DFT results

* hexagonal gallium nitride, V_Ga, charge -1, spin 1, about Cs symmetry, nucleus: N with 3 Ga at 1.92 to 1.93 Å, with the most spin, mean of 2 alike: HSE06 hybrid DFT isotropic ¹⁴N hfcc 18.7 MHz, b(¹⁴N) in A∥ = a + 2b 19.1 MHz, ¹⁴N nuclear quadrupole coupling constant 4.11 MHz, asymmetry parameter η 0.04, spin density integrated over the atom's Voronoi cell 0.841 electrons, s-projected spin magnetization within the atom's PAW sphere 0.024 electrons
* beta-silicon nitride, Hf_Si, charge -1, spin 1/2, about Cs symmetry, nucleus: N with 3 Si at 1.72 to 1.76 Å, 3.19 Å from the atom with the most spin: HSE06 hybrid DFT isotropic ¹⁴N hfcc 34.1 MHz, b(¹⁴N) in A∥ = a + 2b 1.80 MHz, ¹⁴N nuclear quadrupole coupling constant -2.06 MHz, asymmetry parameter η 0.24, spin density integrated over the atom's Voronoi cell 0.064 electrons, s-projected spin magnetization within the atom's PAW sphere 0.010 electrons